We ran GGA-PBEsol on the (101) surface of CaFe2Si2 (I4/mmm) (3.6 Å film) and found that its work function is 4.75 eV.
When MgScS₂ (#166) is calculated with r²SCAN, the density of states within about 0.4 eV of the Fermi level is 0.433 states/eV per atom.
We ran GGA-PBEsol on NbRu₂NiAl₂ (#38) and found that its formation energy is -0.54 eV/atom.
We ran AM05 on TaV₂Pt (#40) and found that its density of states within about 0.4 eV of the Fermi level is 1.193 states/eV per atom.
When a Sc-for-Zr substitution (Sc(Zr)) (14-fold site) in Zr₃GeN (#63) (site fraction 1/18) is calculated with mBEEF (remark: doubtful: it includes the strain energy of another functional's geometry), the substitution energy is 0.22 eV.
When an Ag-for-Rh substitution (Ag(Rh)) (site 2 of 3) in Sr₂Rh₄NiSb₃ (#21) (site fraction 1/12) is calculated with r²SCAN+rVV10, the density of states within about 0.4 eV of the Fermi level is 0.708 states/eV per atom, the spin polarisation near the Fermi level is -13.48 %, the net spin moment of the cell is 3.49 μB and the largest spin moment on one atom is 0.872 μB.
When a neutral Al-on-Cu antisite (next to 8 Al, 3 Cu and 3 Ni) in CoNi2Cu3Al6 (Cmmm) (24-atom cell, from the pure elements) is calculated with r²SCAN, the formation energy is 1.14 eV.
When a (101̄0)-oriented surface of CaAg₂In (#194) (12.3 Å thick) is calculated with GGA-PBEsol, the surface energy is 1.03 J/m2.
We ran optPBE-vdW on an Yb-for-Sc substitution (Yb(Sc)) in LiScAuAl (#216) (site fraction 1/8) (remark: doubtful) and found that its substitution energy is 0.53 eV.
When In substituting for Pd in MnP-type PdSi (Pnma) (1 in 16) is calculated with OFR2 (remark: doubtful: it includes the strain energy of another functional's geometry), the substitution energy is 3.02 eV.
When a neutral Nb-site vacancy (V(Nb)) (site 4 of 5) in Nb₁₂Pd₃In (#47) (calculated in a cell of 32 atoms) is calculated with r²SCAN-L, the density of states within about 0.4 eV of the Fermi level is 1.068 states/eV per atom.
We ran HSE on CoNi₃Cu₂ (#31) and found that its density of states within about 0.4 eV of the Fermi level is 0.300 states/eV per atom, its spin polarisation near the Fermi level is -20.10 % and its largest spin moment on one atom is 2.162 μB.
When a (100)-oriented surface of TaPd₂Cu (#139) (5.8 Å thick) is calculated with GGA-PBEsol, the surface energy is 2.50 J/m2.
When ZrSe₃ (#11) is calculated with vdW-DF3-opt1, the calculated widest gap near the Fermi level is 0.342 eV and the calculated gap between filled and empty levels is 0.342 eV. In experiments on it, the optical gap is 1.2 eV (ZrSe3 type, optical absorption).
We ran r²SCAN+D3(BJ)-ATM on a Cl-for-Br substitution (Cl(Br)) in Cs₂LiIrBr₆ (#164) (site fraction 1/18) and found that its substitution energy is -0.30 eV.
We ran HISS on a (112̄0)-oriented surface of ZrCuSn (#186) (4.4 Å thick) and found that its density of states within about 0.2 eV of the Fermi level is 0.460 states/eV per atom.